DFT results

crystal; symmetry; method; remark; net moment [μB per atom]
monoclinic PdAu8Sc7S16; C2/m, No. 12; r2SCANh; -; 0.00
zircon (ZrSiO4); -; r2SCAN meta-GGA; -; 0.00
hexagonal Zr4AlC3; P63/mmc, No. 194; GGA-PBEsol; -; 0.00
PdSe2; C2/c; HSE06 hybrid DFT; -; 0.00
La17Sn6VO36; P1; r2SCAN meta-GGA; the magnetic order is undecided; 0.03
tetragonal MgZr4N5; I4/m, No. 87; r2SCAN meta-GGA; -; 0.00
cubic AgAu7; Fm-3m, No. 225; r2SCAN meta-GGA; -; 0.00
Hg3W2O9; P21/m; HSE06 hybrid DFT; -; 0.00
TiSn2O6; P42/mnm; r2SCAN+rVV10; -; 0.00
triclinic Lu7Nb8MoC16; P-1, No. 2; r2SCAN meta-GGA; -; 0.00
monoclinic Co23Rh24InAs24; Pm, No. 6; r2SCAN meta-GGA; the magnetic order is undecided; 0.23
orthorhombic PmMg2Ir; Cmcm, No. 63; r2SCAN meta-GGA; 4f moments left out; 0.00
TlBC4N4; I41/a; r2SCAN+rVV10; -; 0.00
Ni2In-type CaF2; P63/mmc; r2SCAN meta-GGA; -; 0.00
Th; Fm-3m; r2SCAN+D4; -; 0.00
Pb2As2S5; P21; r2SCAN+rVV10; -; 0.00